First-principles data

As1 C1 Mo1 Ti1 (P6_3mc) by DFT-HSE06 → E_f -0.66 eV/atom
Cd1 Pb1 Se2 (P-4m2) by DFT-PBEsol → E_f -0.39 eV/atom
H6 Na1 Ru1 Sc1 (F-43m) by DFT-HSE06 (remark: doubtful: it includes the strain energy of another functional's geometry) → E_f -0.53 eV/atom
Al1 C2 Ti2 V1 (P3m1) by MACE-MPA-0 (machine-learned potential) → E_f -0.72 eV/atom
Ir3 La1 Rh2 (P6/mmm) by DFT-r2SCAN → E_f -0.38 eV/atom
Ag1 Cl6 K1 P1 (C2) by r2SCAN+SOC → E_f -0.94 eV/atom
Au1 P3 Si2 Sr1 (P2_1/m) by optB88-vdW (remark: doubtful: it includes the strain energy of another functional's geometry) → E_f -0.45 eV/atom
Ag5 Ir2 (C2/m) by BLYP → E_f 0.29 eV/atom
Cs3 Nb1 O4 (Imm2) by DFT-PBEsol → E_f -2.20 eV/atom
C1 N4 Ti2 V3 (P-6m2) by DFT-PBEsol → E_f -1.12 eV/atom
carborundum (P6_3/mmc) by DFT-r2SCAN (remark: doubtful) → E_f 0.50 eV/atom [experiment: SiC (β, F-43m): formation enthalpy -66.88 kJ/mol (298 K)]
Ca3HgZn2Te6 (P3m1) by DFT-HSE06 → E_f -0.97 eV/atom
C1 Ge1 Ti2 (R-3m) by vdW-DF3-opt2 → E_f -0.84 eV/atom
Zr2AgCd (P4/mmm) by r2SCAN+SOC → E_f -0.06 eV/atom
Sb1 Sc1 Se3 (P2_1/m) by optB86b-vdW (remark: doubtful: it includes the strain energy of another functional's geometry) → E_f -0.99 eV/atom
Cd1 Mg1 O6 Pt2 (R3) by DFT-r2SCAN → E_f -1.18 eV/atom
In2TiAlSb2P2 (P1) by DFT-r2SCAN → E_f -0.31 eV/atom
As1 La2 P4 Sc3 (Imm2) by MS0 → E_f -1.51 eV/atom
As2 Ga3 In3 P4 (P3m1) by DFT-PBEsol → E_f -0.25 eV/atom
MgZrPdAg (F-43m) by DFT-HSE06 (remark: doubtful: it includes the strain energy of another functional's geometry) → E_f -0.44 eV/atom
Ba1 Ge1 In1 Zn2 (Imm2) by r2SCAN+D3(BJ) (remark: doubtful: it includes the strain energy of another functional's geometry) → E_f -0.41 eV/atom
Cd1 La2 Zn3 (P-6m2) by rSCAN (remark: doubtful: it includes the strain energy of another functional's geometry) → E_f -0.36 eV/atom
La2RhPtGa6 (Amm2) by DFT-HSE06 → E_f -0.89 eV/atom
CuAu2Ag6Sn3 (C2/m) by SOGGA → E_f -0.06 eV/atom